{"formula": "alpha-quartz silica", "sg": "#154", "case": "point defect Siᵢ, defect charge +4, C1 point symmetry", "xc": "RPBE at r²SCAN's lattice", "remark": "further local modes may be missing", "mean distance from Si to 2 O neighbours (for the defect's Si) [Å]": 1.592}
{"formula": "amorphous InGaZnO4", "case": "Zn atom (bonded to 4 O and 1 H; to 4 O without the defect; 1.79 Å from the defect) at interstitial H (charge -1; as H on metal; nearest metals Zn at 1.7 Å, Zn at 1.8 Å, In at 2.2 Å, Zn at 2.5 Å and In at 3.2 Å)", "xc": "DFT (r2SCAN)", "remark": "such values missed their lab check; a learned potential made the glass; usually not the lowest form at this charge", "quadrupole coupling C_Q of ⁶⁷Zn [MHz]": 11.9, "field-gradient asymmetry η": 0.80}
{"formula": "a vacancy of Te beside a vacancy of Te across the layer in free-standing monolayer 2H-MoTe2", "xc": "r²SCAN+rVV10", "remark": "such values missed their lab check", "transition level above valence band (0/-1) [eV]": 1.03, "transition level below conduction band (0/-1) [eV]": 0.15, "transition level relative to the vacuum level (0/-1) [eV]": -4.05, "transition level above valence band (-1/-2) [eV]": 1.62, "transition level below conduction band (-1/-2) [eV]": -0.44, "transition level relative to the vacuum level (-1/-2) [eV]": -3.46}
{"formula": "amorphous oxide with a metal composition of In:Ga:Zn = 1:3:6", "case": "Zn atom (bonded to 4 O; 3.39 Å from the defect) at an O vacancy (charge 0; the missing O was bonded to 4 Zn; nearest metals Zn at 1.6 Å, Zn at 1.7 Å, Zn at 1.8 Å, Zn at 1.9 Å and Zn at 2.7 Å)", "xc": "DFT (r2SCAN)", "remark": "such values missed their lab check; a learned potential made the glass", "quadrupole coupling C_Q of ⁶⁷Zn [MHz]": 22.1, "field-gradient asymmetry η": 0.69}
{"formula": "two-atom system of uncharged F and Se in free space", "case": "most stable electronic state found, E = 0 for the dissociated atoms", "xc": "scalar-relativistic PBE0", "remark": "not checked against measurements", "interaction energy (0.45 Å apart) [eV]": 846.7, "interaction energy (0.5 Å apart) [eV]": 623.0, "interaction energy (0.6 Å apart) [eV]": 360.0, "interaction energy (0.7 Å apart) [eV]": 215.6, "interaction energy (0.8 Å apart) [eV]": 125.5, "interaction energy (0.9 Å apart) [eV]": 70.89}
{"formula": "V_O–2F complex near the interface of a-SiO₂ on a-InGaZnO₄", "case": "in the amorphous SiO₂, 0.3 Å away from interface 1", "xc": "hybrid DFT (HSE06)", "remark": "one site in one model; a nearby site is lower; a lower state of another sort isn't counted; not checked against measurements", "binding energy (positive if bound) relative to 2 separate atoms of interstitial F 3.8 Å into the amorphous SiO2 (Fermi level at mid-gap of amorphous InGaZnO4) [eV]": 3.85, "binding energy (positive if bound) relative to 2 separate atoms of interstitial F 3.8 Å into the amorphous SiO2 (Fermi level at the CBM of amorphous InGaZnO4) [eV]": 3.85}
{"formula": "added hydrogen atom in amorphous Ir₄₅Ta₅₅", "case": "in one simulation cell, at the energetically most favorable site, 1.95, 1.95 and 1.98 Å from neighboring Ta atoms", "xc": "DFT (r2SCAN)", "remark": "a learned potential made the glass", "Bader charge of H [e]": -0.58, "rough partial volume of H [Å³]": 1.8, "largest displacement of a host atom (one of Ta) [Å]": 0.10}
{"formula": "the gas-phase dissociation HfH(vinyl)3 → HfH(vinyl)2 + C2H3", "xc": "B2GP-PLYP-D3(BJ)//ωB97X-D3(BJ)", "remark": "not checked against measurements", "bond dissociation energy at 0 K [eV]": 3.84}
{"formula": "t-Hf₀.₅Zr₀.₅O₂:Y (P42/nmc) with 6.25% Y on the cation sublattice and 1.56% charge-compensating V_O on the O sublattice", "case": "in-plane cell vectors of the polar phase's (111) plane scaled by +3% biaxial strain, own orientation of lowest energy, one special quasi-random Hf₁₅Zr₁₅Y₂O₆₃ cell", "xc": "DFT (LDA)", "remark": "the same calculation in r2SCAN+rVV10 missed its lab check; the tetragonal cell is distorted, and is tetragonal only on average", "mean static permittivity (at fixed strain)": 35.9, "static permittivity normal to the film (at fixed strain, with its fourfold axis at about 55° to the film's normal)": 23.6, "lowest principal static permittivity (at fixed strain)": 20.9, "middle principal static permittivity (at fixed strain)": 33.6, "highest principal static permittivity (at fixed strain)": 53.2}
{"formula": "amorphous Al2O3 with 7.2 OH per nm²", "case": "reaction OH* + iPrOH → OiPr* + H2O (iPrOH = isopropanol), 1.11 nm² cell", "xc": "r²SCAN+rVV10", "remark": "not checked against measurements; one patch of a glass that a learned potential made; the slab has a lower form", "reaction energy (from the separated reactants to the adsorbed products) [eV]": -0.71, "reaction energy (from the separated reactants to the separated products) [eV]": -0.10, "desorption energy of the gaseous product [eV]": 0.61}
{"formula": "dissociative electron attachment to gas-phase CF₃OCF₃ forming CF₃⁻ and CF₃O", "case": "parent molecule: bis(trifluoromethyl) ether", "xc": "r²SCAN-D4//ωB97X-D3(BJ)", "remark": "not checked against measurements", "thermochemical threshold energy at 0 K [eV]": 2.70}
{"formula": "GaN(0001), with OH on three in four of the top Ga atoms and H2O on the rest, after adsorbing 7.6 HF per nm²", "case": "removal of one surface atom as GaF3(g), 1.05 nm² cell", "xc": "rev-vdW-DF2//r²SCAN+rVV10", "remark": "not checked against measurements; a rebuilt layer, which a real surface needn't reach; an upper bound; the polar slab has an unscreened field; the starting surface has a lower form", "removal energy (at the easiest site found, with any ligands taken from the surface) [eV]": 2.86}
{"formula": "gas-phase reaction HfCp2(OiPr)2 → HfCp2(OH)(OiPr) + propene", "xc": "ωB97M-V//PBE0-D3(BJ)", "remark": "not checked against measurements", "activation enthalpy at 298 K (one step) [kJ/mol]": 263.4, "Gibbs energy of activation at 298 K and 1 bar (one step) [kJ/mol]": 260, "Gibbs energy of activation at 500 K and 1 bar (one step) [kJ/mol]": 258, "Gibbs energy of activation at 700 K and 1 bar (one step) [kJ/mol]": 256}
{"formula": "gas-phase dissociation SnMeCl3 → SnCl3 + CH3", "xc": "PBE0-D3(BJ)//ωB97X-D3(BJ)", "remark": "not checked against measurements", "bond dissociation energy at 0 K [eV]": 2.80}
{"formula": "amorphous oxide with a metal composition of In:Ga:Zn = 4:2:3", "case": "Ga atom (bonded to 5 O; 3.43 Å from the defect) at an O vacancy (charge 0; the missing O was bonded to 3 In and 1 Zn; nearest metals In at 1.9 Å, In at 2.2 Å, Zn at 2.3 Å, In at 2.3 Å and Zn at 3.2 Å)", "xc": "HSE06 on r²SCAN geometries", "remark": "such values missed their lab check; a learned potential made the glass; it may ionize in a larger cell", "quadrupole coupling C_Q of ⁷¹Ga [MHz]": 12.3}
{"formula": "gaseous SiF4", "case": "name: silicon tetrafluoride", "xc": "PBE0-D3(BJ)//ωB97X-D3(BJ)", "vertical ionization energy [eV]": 15.40, "adiabatic ionization energy [eV]": 14.95}
{"formula": "polar orthorhombic (Pca21) ZrO2 with Al on 3.12% of the cation sites, Ga on 3.12% of the cation sites and compensating vacancies on 1.56% of the O sites", "case": "stress-free, one quasi-random Zr30AlGaO63 cell", "xc": "DFT-PBEsol", "remark": "not checked against measurements", "Hill bulk modulus [GPa]": 186, "Hill shear modulus [GPa]": 78}
{"formula": "Mo-on-Mo(110) thermal ALD (precursor: (C5H5)Mo(CO)2NO, first reactant gas: HI, second reactant gas: H₂)", "case": "doses: 10 Pa for 2 s then 100 Pa for 10 s then 100 Pa for 10 s, with 5 s purges", "xc": "a mean-field microkinetic model on RPBE//rev-vdW-DF2 (worse than guessing on published processes)", "remark": "this model missed its lab check; the model has no sink for the precursor's carbon, so any that stays limits growth; no growth of Mo, with solid C favoured; that may be false, as this functional puts deposition too far uphill; not yet steady", "net Mo growth per cycle (300 °C) [atoms/nm²]": 0.00}
{"formula": "amorphous Si3N4 with 4.3 NH2 and 4.3 NH per nm²", "case": "etch step (*N)2SiF2 + HF(g) → (*N)SiF3 + *NH (HF breaking the Si-N back bond; once the site has reacted with 1 HF), at the Si that starts bonded to F at 1.59, F at 1.61, N at 1.73 and N at 1.75 Å, whose 1.73 Å bond breaks, 1.16 nm² cell", "xc": "HSE06-D3(BJ)//r²SCAN+rVV10 with a CCSD(T) cluster correction", "remark": "not checked against measurements; its edge-sharing tetrahedra may be unusually reactive; one patch of a glass that a learned potential made; one site of one small amorphous model; the surface is metastable, as it has a lower form", "reaction energy (from the separated reactants to the product) [eV]": -0.10}
{"formula": "gas-phase dissociation InCl3(OMe2)⁺ → InCl2(OMe2)⁺ + Cl", "xc": "ωB97M-V//ωB97X-D3(BJ)", "remark": "not checked against measurements", "dissociation energy at 0 K [eV]": 0.78}
{"formula": "gas-phase reaction Al(CH3CH(CH2)CH3)2(MeCp) → AlH(CH3CH(CH2)CH3)(MeCp) + CH3C(CH2)CH3", "xc": "optB88-vdW//PBE0-D3(BJ)", "remark": "the same calculation in ωB97M-V missed its lab check on main-group barriers", "activation enthalpy at 298 K (one step) [kJ/mol]": 107.4}
{"formula": "AlCp adsorbed on Al-terminated Al3Ta(110)", "xc": "rev-vdW-DF2", "shortest bond from adsorbate Al to surface Al [Å]": 2.50, "shortest bond from adsorbate Al to surface Ta [Å]": 2.60, "longest C-C bond length within the adsorbate [Å]": 1.45, "Al-C bond length within the adsorbate [Å]": 2.12}
{"formula": "beta-gallium oxide", "sg": "#12", "case": "point defect v(Ga), Ga site, CN = 4 (O), d_avg = 1.84 Å, M = 3 μB (q = +2), 2 μB (q = +1)", "xc": "hybrid DFT (HSE06)", "remark": "the same atoms are lower as another defect; the spin is unsure; such energies were too low in their lab check", "vertical emission energy if radiative (electron capture at charge +2) [eV]": 2.33}
{"formula": "a shorted capacitor of polar (Pca21) Hf0.5Zr0.5O2 (111) between Ru(0001) electrodes", "case": "6 cation planes thick, ordered alloy, hcp Ru strained to fit the film, abrupt single-domain model, polarization counted from cubic fluorite, polarized from bottom to top, with one O vacancy just above cation plane 1 from the bottom (by its place in the cubic fluorite), on a site that is threefold in the bulk, one per 45 Å², neutral cell", "xc": "r²SCAN+rVV10", "remark": "not checked against measurements", "vacancy formation energy (relative to O2 at 0 K, uncorrected) [eV]": 5.55, "number of electrons that the defect gives the bottom electrode's own atoms (Bader)": 0.77, "number of electrons that the defect gives the top electrode's own atoms (Bader)": 0.02}
{"formula": "Si(111) with a full monolayer of atomic H in atop positions", "case": "ordered monolayer of the alkene C14H28 (Si-H* + R-CH=CH2 → Si-CH2CH2R*, R = dodecyl), molecules packed at 3.13 per nm², 2 to a cell", "xc": "optB88-vdW on rev-vdW-DF2 geometries", "remark": "this kind of calculation missed its lab check; such changes were mostly too negative", "change in work function on coating (the step in the vacuum level, with no band bending) [eV]": -0.67}
{"formula": "aqueous 1:1 reaction between [Hf(OH)₆]²⁻ and neutral C₆H₆O₂ yielding [Hf(C₆H₄O₂)(OH)₄]²⁻ with loss of 2 H₂O", "case": "ligand, in any protonation state: catecholate", "xc": "ωB97M-V/SMD//B3LYP-D4 with 12 explicit outer waters plus a DLPNO-CCSD(T) correction found without them", "remark": "not checked against measurements, and ωB97M-V/SMD's mean absolute error on binding constants is 1.8 log units; a structure keeps a stray imaginary mode", "log10 of the equilibrium constant at 25 °C": 10.5}
{"formula": "unimolecular decomposition of SiH(OH)(g) to Si(OH)(g) and H(g)", "xc": "r²SCAN-D4//ωB97X-D3(BJ)", "remark": "not checked against measurements", "bond dissociation energy at 0 K [eV]": 3.01}
{"formula": "freestanding (011)-oriented Hf₀.₅Zr₀.₅O₂ thin film 8 cation layers thick, cut from the ferroelectric orthorhombic Pca2_1 phase", "case": "polar axis c, Hf and Zr in alternate planes, at -3% biaxial strain, with 1 × (OH⁻ added on the positive face and H⁺ added on the negative face) per 35 Å² cell", "xc": "r²SCAN+rVV10", "remark": "not checked against measurements", "polar displacement in the film's middle as a share of the bulk's (along the bulk's direction) [%]": 95, "polar displacement of the cations relative to the anions in the film's middle (in-plane magnitude) [Å]": 0.172, "polar displacement of the cations relative to the anions in the film's middle (toward the positive face) [Å]": 0.236}
{"formula": "strontium titanate", "sg": "#221", "case": "cubic perovskite structure, in tension along [111], other stresses relaxed", "xc": "DFT (r2SCAN)", "remark": "in r2SCAN the structure is unstable, or nearly so, even before it's strained; run without spin, though a magnetic state lies lower at the highest stress", "volume change (at 15% tensile strain) [%]": 8.6, "volume change (at 17.5% tensile strain) [%]": 10.2, "volume change (at 20% tensile strain) [%]": 11.8, "volume change (at 22.5% tensile strain) [%]": 13.4, "volume change (at 25% tensile strain) [%]": 15.2, "volume change (at 27.5% tensile strain) [%]": 16.9}
{"formula": "Ge-substituted Pca2₁ ZrO₂, 6.25% of cation sites", "case": "(001) growth plane, -3% biaxial strain, disorder represented by a single quasi-random Zr₃₀Ge₂O₆₄ supercell", "xc": "r²SCAN+rVV10", "effective coordination number of Ge": 5.7, "mean bond length of Ge [Å]": 1.916, "effective coordination number of Zr": 6.7, "mean bond length of Zr [Å]": 2.119, "effective coordination number of O": 3.3, "mean bond length of O [Å]": 2.100}
{"formula": "fluorite calcium fluoride", "case": "nearest-neighbor O(F)–v(F) pair, charge 0, C2v symmetry, local vibrational mode: the highest of 3", "xc": "RPBE at r²SCAN's lattice", "harmonic wavenumber [cm-1]": 514}
{"formula": "dissociative electron attachment to gas-phase SnHCl₃ yielding Cl⁻ and SnHCl₂", "xc": "CCSD(T)//ωB97X-D3(BJ)", "remark": "not checked against measurements", "thermochemical threshold energy at 0 K [eV]": 0.24}